1. a Si vacancy near the interface of SiO2 on Si0.75Ge0.25(001) strained to Si, 3.5 Å into the Si0.75Ge0.25 from interface 1: r²SCAN (remark: one site in one model; one charge is only metastable; the defect moves or rebonds away from this site; a nearby site is lower; a lower state of another sort isn't counted; includes a wider rearrangement of the stack; the same calculation in HSE06 missed its lab check) ε(+2/0) − E_VBM, Si0.75Ge0.25 -0.28 eV
2. Ni on Si's site near the interface of pseudomorphic Si0.75Ge0.25 on Si(001), 2.1 Å into the Si0.75Ge0.25 from interface 1, at a site bonded to 4 Si: HSE (remark: one site in one model; one charge is only metastable) ε(+1/0) − E_VBM, Si0.75Ge0.25 -0.18 eV, E_CBM(Si0.75Ge0.25) − ε(+1/0) 1.10 eV, +1/0 trap level above the silicon valence band edge 0.08 eV, Ec − E(+1/0), Si 1.05 eV